DFT results

Q: What does rev-vdW-DF2 give for the transition state for diffusion of P into the Si-terminated tetragonal MoSi2(112) surface (1.2 P/nm², most stable subsurface site at depth ≤ 2.15 Å ↔ most stable site at depth 2.15–4.3 Å) (remark: the saddle leads to a state with a displaced host atom)?
A: The d$_{min}$(P–Si) is 2.20 angstrom.